formula & system & method & remark & result \\
\hline
amorphous HfO₂ with 6.7×10¹⁴ OH/cm² & MoCl5 adsorbed on a full inhibitor layer of acetylacetone (enol) (bound by Hacac + OH* → C5H7O2* + H2O; 3.3 per nm²), cell footprint 1.19 nm² & r²SCAN+rVV10 & not checked against measurements; an electron may have moved between the precursor and the surface; one patch of a glass that a learned potential made; the adsorbed precursor is ionized, so this holds only at about one per cell & molecular adsorption energy (negative if bound) -0.96 eV \\
clean Ru(0001) surface & reaction CH3S* + H2O → MeSH + OH* at a full inhibitor layer of methanethiol (bound by MeSH → CH3S* + ½ H2; 6.3 per nm²), supercell area 1.57 nm², p_gas = 10 Pa & transition-state theory on optB88-vdW//r²SCAN+rVV10 & r2SCAN+rVV10 missed its lab check on layers' densities and losses; a higher saddle may lie on the way & Ea(from adsorbed state, 250 °C) in the Arrhenius rate law 0.99 eV; log10 k_fwd (k_fwd in s⁻¹, adsorbed reactant) at 250 °C 2.2; log kb (base 10, backward reaction, s⁻¹) at 250 °C 12.7; lg of the reactive collision probability at the surface at 250 °C -14.0 \\
amorphous SiO₂ with 4.1×10¹⁴ OH/cm² & reaction [C7H5O2]* + MoCl5 → Cl* + [C7H5O2]MoCl4 at a full inhibitor layer of benzoic acid (bound by PhCOOH + OH* → C7H5O2* + H2O; 3.4 per nm²), cell footprint 1.45 nm² & r²SCAN+rVV10 & one patch of a glass that a learned potential made; the slab has a lower form & Mo–O distance between the reacting atoms in the transition state 2.28 angstrom; Cl–Si distance between the reacting atoms in the transition state 2.25 angstrom; Mo–Cl distance between the reacting atoms in the transition state 2.51 angstrom; O–Si distance between the reacting atoms in the transition state 2.07 angstrom \\
β-Si₃N₄(0001) slab with surface densities of 6.0 nm⁻² for Cl and 6.0 nm⁻² for NH & reaction Ru(tmm)(CO)3 → Ru(tmm)(CO)2* + CO (Ru(tmm)(CO)3 = tricarbonyl(trimethylenemethane)ruthenium), cell footprint 1.50 nm² & optB88-vdW//r²SCAN+rVV10 & not checked against measurements & reaction energy with the products still adsorbed, referenced to the separated reactants 1.02 eV; ΔE, separated reactants → separated products 1.15 eV; by-product desorption energy 0.14 eV \\
clean W(110) surface & triethylaluminium adsorbed on a full inhibitor layer of aniline (bound by aniline → C6H6N* + ½ H2; 2.7 per nm²), less one molecule per cell,, supercell area 1.48 nm², p_gas = 10 Pa & transition-state theory on rev-vdW-DF2//r²SCAN+rVV10 & not checked against measurements; with estimated vibrations & log10 of the equilibrium site occupancy (fraction of sites) by the intact molecule at 250 °C, neglecting reactions -0.1 \\
OH-terminated disordered RuO₂ layer on Ru(0001) at 3.8 OH/nm², modelling native ruthenium oxide & reaction Hf(MeCp)2Me2 → Hf(MeCp)2Me* + Me* (Hf(MeCp)2Me2 = dimethylbis(methylcyclopentadienyl)hafnium), supercell area 1.57 nm², p_gas = 10 Pa & transition-state theory on rev-vdW-DF2//r²SCAN+rVV10 & this method missed its lab check on sticking probabilities; its electronic state is in doubt; no saddle was found; one patch of a glass that a learned potential made & log10 of the forward rate per site in s⁻¹ at 250 °C, ignoring the reverse reaction 4.1 \\
wurtzite CoO(0001) with 5.7 bridging OH per nm² (a model of cobalt's native oxide) & HfCl4 adsorbed on a full inhibitor layer of 3-hexyne (bound by hexyne + H* → C6H11*; 2.8 per nm²), 1.40 nm² cell, gas at 10 Pa & transition-state theory on rev-vdW-DF2//r²SCAN+rVV10 & not checked against measurements; this method nearly closes the oxide's gap; with estimated vibrations & log10 of the equilibrium site occupancy (fraction of sites) by the intact molecule at 250 °C, neglecting reactions -10.5 \\
(2×1)-reconstructed Si(100) with each dimer capped by one NH₂ and one H (NH₂ groups all on the same side of the row) & reaction MoOCl4 → MoCl4* + O*, cell footprint 1.18 nm² & optB88-vdW//r²SCAN+rVV10 & r2SCAN+rVV10 missed its lab check on barriers & transition-state level, with the zero of energy at the separated reactants -0.57 eV \\
Cu₂O(100) slab with 5.6 bridge-bonded OH per nm² (native Cu oxide model) & reaction O-H* + hexyne → O-(hexyne·H)* (with one of the surface's O pulled off it and onto the C; hexyne = 3-hexyne), cell footprint 1.43 nm² & optB88-vdW//r²SCAN+rVV10 & not checked against measurements & reaction energy with the products still adsorbed, referenced to the separated reactants -1.40 eV \\
bare Cu(111) & reaction C8H18O3P* + H2O → OctPO3H2 + OH* at a full inhibitor layer of octylphosphonic acid (bound by OctPO3H2 → PC8H18O3* + ½ H2; 5.4 per nm²), 1.48 nm² cell, gas at 10 Pa & transition-state theory on r²SCAN+rVV10 & this method missed its lab check on layers' densities and losses; a higher saddle may lie on the way; an unconfirmed saddle; other bonds change too; with estimated vibrations & lg of the reactive collision probability at the surface at 250 °C -10.8 \\
TiN(111), with a full layer of O in the places of the next N, and H on one O in three & reaction Ru(acac)2(CO)2 → Ru(acac)2(CO)* + CO (Ru(acac)2(CO)2 = bis(acetylacetonato)dicarbonylruthenium), 1.62 nm² cell & optB88-vdW//r²SCAN+rVV10 & not checked against measurements & reaction energy with the products still adsorbed, referenced to the separated reactants -0.75 eV; ΔE, separated reactants → separated products -0.42 eV; by-product desorption energy 0.33 eV \\
amorphous MoO3 with 4.1 OH per nm² (a model of molybdenum's native oxide), carrying the product of O-H* + MoO2(acac)2 → O-MoO2(acac)* + Hacac & reaction MoO2(acac)* + H2 → MoHO(OH)(acac)*, cell footprint 1.46 nm² & r²SCAN+rVV10 & one patch of a glass that a learned potential made; the precursor's own reaction is doubtful & minimum possible magnitude of the transition state's imaginary frequency 1511 cm^-1 \\
clean c-TaN(100), distorted & reaction C2H3O2* → CH3* + CO2 at a full inhibitor layer of acetic acid (bound by AcOH → C2H3O2* + ½ H2; 5.2 per nm²), cell footprint 1.54 nm² & transition-state theory on optB88-vdW//r²SCAN+rVV10 & r2SCAN+rVV10 missed its lab check on layers' densities and losses; a higher saddle may lie on the way; the ideal slab's distortion is peculiar to this cell; with estimated vibrations & Arrhenius activation energy of the forward reaction at 250 °C 2.65 eV; 250 °C rate constant in the forward direction, as log10(k/s⁻¹) -12.0; log kb (base 10, backward reaction, s⁻¹) at 250 °C 6.6 \\
amorphous Al₂O₃ with 7.2×10¹⁴ OH/cm² & reaction O-H* + MoO2(acac)2 → O-MoO2(acac)* + Hacac (MoO2(acac)2 = bis(acetylacetonato)dioxomolybdenum) at a full inhibitor layer of aniline (bound by aniline + OH* → C6H6N* + H2O; 4.5 per nm²), less one molecule per cell,, supercell area 1.11 nm², p_gas = 10 Pa & transition-state theory on optB88-vdW//r²SCAN+rVV10 & not checked against measurements; a higher saddle may lie on the way; crowded by its periodic images; from a constrained structure, not a true saddle; one patch of a glass that a learned potential made; the slab has a lower form; the top may be a constrained point on the way into the layer; with estimated vibrations & lg(r_net / s⁻¹) per site, competing pathways excluded, T = 150 °C -35.3; lg(r_net / s⁻¹) per site, competing pathways excluded, T = 250 °C -29.4; lg(r_net / s⁻¹) per site, competing pathways excluded, T = 350 °C -25.4 \\
amorphous Ta₂O₅ with 4.7×10¹⁴ OH/cm² & reaction O-H* + MoCl5 → O-MoCl4* + HCl at a full inhibitor layer of butanethiol (bound by BuSH + OH* → C4H9S* + H2O; 3.1 per nm²), less one molecule per cell,, cell footprint 1.27 nm² & r²SCAN+rVV10 & not checked against measurements; one patch of a glass that a learned potential made; the slab has a lower form & ΔE, separated reactants → separated products -0.60 eV \\
bare Mo(110) & AlCl3 adsorbed on a full inhibitor layer of butanethiol (bound by BuSH → C4H9S* + ½ H2; 5.9 per nm²), less one molecule per cell,, 1.54 nm² cell, gas at 10 Pa & transition-state theory on optB88-vdW//r²SCAN+rVV10 & not checked against measurements; it binds more strongly between the inhibitors; with estimated vibrations & log10 of the equilibrium site occupancy (fraction of sites) by the intact molecule at 250 °C, neglecting reactions -7.1 \\
Si₀.₅Ge₀.₅(100)-2×1 surface with one hydrogen atom bonded to each end of every dimer & GeCl4 adsorbed, cell footprint 1.22 nm² & rev-vdW-DF2//r²SCAN+rVV10 & not checked against measurements; one random arrangement of the alloy & molecular adsorption energy (negative if bound) -0.32 eV \\
clean Pt(111) surface & tetrakis(dimethylamido)hafnium adsorbed on a full inhibitor layer of acetic acid (bound by AcOH → C2H3O2* + ½ H2; 7.2 per nm²), less one molecule per cell,, cell footprint 1.67 nm² & transition-state theory on r²SCAN+rVV10 & not checked against measurements; the inhibitors move aside, over an unknown barrier; with estimated vibrations & Arrhenius activation energy of molecular desorption at 250 °C 1.24 eV; lg(A/s⁻¹) for desorption of the undissociated molecule, T = 250 °C 23.0; common logarithm of k_des in s⁻¹ for the molecularly adsorbed species leaving intact at 150 °C 8.1; common logarithm of k_des in s⁻¹ for the molecularly adsorbed species leaving intact at 250 °C 11.0; common logarithm of k_des in s⁻¹ for the molecularly adsorbed species leaving intact at 350 °C 12.9 \\
NH₂/NH₃-terminated AlN(0001) (75%/25% of top-layer Al sites) after N-H* + MoOF₄ → N-MoOF₃* + HF & H2 adsorbed, supercell area 1.00 nm², p_gas = 10 Pa & transition-state theory on r²SCAN+rVV10 & not checked against measurements; the polar slab has an unscreened field; the precursor's own reaction is doubtful; the reference surface relaxed to a lower form & log10 of the equilibrium site occupancy (fraction of sites) by the intact molecule at 250 °C, neglecting reactions -7.6 \\
amorphous WO₃ slab with a surface OH density of 4.1 per nm², modeling the native oxide on tungsten & reaction C2H5O* + H2O → EtOH + OH* at a full inhibitor layer of ethanol (bound by EtOH + OH* → C2H5O* + H2O; 3.4 per nm²), supercell area 1.46 nm², p_gas = 10 Pa & transition-state theory on r²SCAN+rVV10 & this method missed its lab check on layers' densities and losses; a lower path may exist; one patch of a glass that a learned potential made & Ea(from adsorbed state, 250 °C) in the Arrhenius rate law 1.40 eV; log10 of the prefactor of the reaction from the adsorbed state in s⁻¹ at 250 °C 15.1; log10 k_fwd (k_fwd in s⁻¹, adsorbed reactant) at 250 °C 1.6; log kb (base 10, backward reaction, s⁻¹) at 250 °C 9.8; lg of the reactive collision probability at the surface at 250 °C -9.9 \\